Simulation summary

HSE06 predicts that AgLaBaS3 (space group Cmcm) (uniaxial strain ∥ [001]: -3%) has a calculated band gap Eg of 2.71 eV.
HSE06 gives ZnCs2Si (space group Cmcm) a calculated band gap Eg of 0.97 eV.
LDA predicts that ZnAlRu3Ta (space group I4/mmm) has a calculated band gap Eg of 0.00 eV.
PBEsol gives VRh3Ga2 (space group P4/mmm) a calculated band gap Eg of 0.00 eV.